DFT results

Calculations on the initial uptake of (benzene)(1,3-cyclohexadiene)ruthenium after the inhibitor bis(dimethylamino)dimethylsilane (100 Pa; a layer with a one-molecule gap in each cell wherever it stays) on Ru(0001) (clean) vs. a-SiO₂ (4.1 OH nm⁻²) (10 Pa precursor partial pressure) with transition-state theory on r²SCAN+rVV10 (no better than guessing on published processes) (remark: this method missed its lab check on sticking probabilities; first steps on ideal surfaces, not a film's selectivity; one patch of a glass that a learned potential made; the limits are for a further step that takes 1 s or no time; the slab has a lower form; this approach missed its lab check on selectivity; uptake on Ru(0001) may be too high; uptake on SiO2 is rough) yield a lower limit of log10 of the uptake-rate ratio Ru(0001)/SiO₂ at 350 °C of 14.9 and an upper limit of log10 of the uptake rate on Ru(0001) over that on SiO₂ at 350 °C of 17.4.